r²SCAN+rVV10//rev-vdW-DF2 gives the reaction Ir(cyclo[CCH2CH2CHCHCH2CH2CH])* → Ir* + cyclo[CCH2CH2CHCHCH2CH2CH]* on Si-terminated IrSi(011) (axes b < a < c) (remark: the same calculation in rev-vdW-DF2 missed its lab check; only an estimate, as no saddle converged) an Ea from the adsorbed reactant of 2.31 eV.

r²SCAN+rVV10 gives wurtzite Ga0.75Sc0.25N doped with 12.5% La on the cation sites (fully relaxed, single Ga30Sc12La6N48 SQS, single domain) (remark: not checked against measurements) a stiffness tensor element c11 of 223 GPa, a stiffness tensor element c12 of 130 GPa, a stiffness tensor element c13 of 110 GPa, a stiffness tensor element c33 of 208 GPa and a stiffness tensor element c44 of 63 GPa.